We ran HSEsol on PbZrBa₂O₆ (No. 123) and found that its calculated band gap is 1.23 eV.
We ran GFN1-xTB (tight binding) on Si₂CGe (No. 6) (+0.8% axial strain in the [001] direction) and found that its volume is 16.8 Å3/atom.
We ran DFT (PBEsol) on PdCuNa₄F₈ (No. 2) (ε_biax = -1.6% in the (100) plane) and found that its volume is 12.6 Å3/atom.
When InAsAl2N4 (P-42m) is calculated with DFT (r2SCAN), the ΔEf is -0.40 eV per atom.